Simulation summary

Ta$_3$Mo$_2$WN$_6$ [#143]; DFT (PBEsol); energy of mixing ΔE$_{mix}$ (reference states: TaMoN$_2$ and TaWN$_2$, both in space group P$\bar{6}$): -0.191 meV atom⁻¹